triclinic La1 Mo6 S4 Se4 (P1) by DFT (r2SCAN) => G 38 GPa, elastic modulus 99 GPa
orthorhombic Bi1 Se2 Y4 (Cmcm) by DFT (r2SCAN) => G 28 GPa, elastic modulus 74 GPa
monoclinic Nb3 S3 Se1 (P2₁/m) by DFT (r2SCAN) => G 51 GPa, elastic modulus 129 GPa
Ca3Hg (Pnma) by r2SCAN+rVV10 => G 11 GPa, elastic modulus 29 GPa
monoclinic Ba1 O11 Zr5 (P2₁/c) by DFT (r2SCAN) => G 52 GPa, elastic modulus 134 GPa
Cu2ZnSnTe2Se2 (C2) by DFT (r2SCAN) => G 25 GPa, elastic modulus 66 GPa
hexagonal B2 Nd1 Rh3 (P6/mmm) by r2SCAN+rVV10 => G 98 GPa, elastic modulus 256 GPa
Fe2P-type Pt₂Ge by DFT (r2SCAN) => G 36 GPa, elastic modulus 101 GPa
hexagonal Al3 Th1 (P6₃/mmc) by DFT (r2SCAN) => G 46 GPa, elastic modulus 117 GPa
Sc5Si3 (P63/mcm) by DFT (r2SCAN) => G 76 GPa, elastic modulus 180 GPa
orthorhombic Nb1 P1 Rh1 (Pnma) by r2SCAN+rVV10 => G 94 GPa, elastic modulus 250 GPa
orthorhombic C4 Ni1 Ti6 (Cmcm) by DFT (r2SCAN) => G 137 GPa, elastic modulus 336 GPa
La5Ge4 (Pnma) by r2SCAN+rVV10 => G 28 GPa, elastic modulus 73 GPa
V2SiO4 (Pnma) by DFT (r2SCAN) => G 66 GPa, elastic modulus 171 GPa
hexagonal Rh1 Sn1 Y1 (P6̄2m) by DFT (r2SCAN) => G 45 GPa, elastic modulus 119 GPa
orthorhombic B2 Be1 C2 (Pmmn) by DFT (r2SCAN) => G 163 GPa, elastic modulus 386 GPa
triclinic Nb2 O11 Sb4 (P1̄) by DFT (r2SCAN) => G 34 GPa, elastic modulus 82 GPa
monoclinic La2 O6 S1 (C2/c) by r2SCAN+rVV10 => G 44 GPa, elastic modulus 117 GPa
monoclinic Bi1 Ir1 O4 (C2/c) by DFT (r2SCAN) => G 67 GPa, elastic modulus 166 GPa
triclinic As2 Ca1 P1 (P1̄) by r2SCAN+rVV10 => G 29 GPa, elastic modulus 74 GPa
tetragonal Al1 Ce2 Ni4 Si3 (P4̄m2) by DFT (r2SCAN) => G 64 GPa, elastic modulus 163 GPa
orthorhombic K1 N2 Nb1 (Pbca) by DFT (r2SCAN) => G 30 GPa, elastic modulus 77 GPa
tetragonal As1 Ca1 Sc1 (I4/mmm) by DFT (PBEsol) => G 38 GPa, elastic modulus 94 GPa
monoclinic Al1 N3 Si1 Sr1 (P2₁) by r2SCAN+rVV10 => G 102 GPa, elastic modulus 256 GPa
Mn5Si3-type Zr5Si3 (P63/mcm) by DFT-LDA => G 90 GPa, elastic modulus 223 GPa; vs lab value: Young's modulus = 220 GPa
La2Pd4GaGe3 (P-4m2) by DFT (r2SCAN) => G 35 GPa, elastic modulus 95 GPa
Ta4BeAl (P4/mcc) by DFT (r2SCAN) => G 121 GPa, elastic modulus 300 GPa
tetragonal Cu3 In1 Te4 (P4̄m2) by DFT (r2SCAN) => G 15 GPa, elastic modulus 41 GPa
tetragonal Ba1 Ca2 O7 Ti2 (I4/mmm) by DFT (r2SCAN) => G 96 GPa, elastic modulus 239 GPa
Ba3GeO5 (I4/mcm) by r2SCAN+rVV10 => G 42 GPa, elastic modulus 107 GPa
tetragonal Cu1 Na1 Te2 (P4/nmm) by DFT (r2SCAN) => G 10 GPa, elastic modulus 28 GPa
Mg2InPN4 (Pc) by DFT (r2SCAN) => G 82 GPa, elastic modulus 208 GPa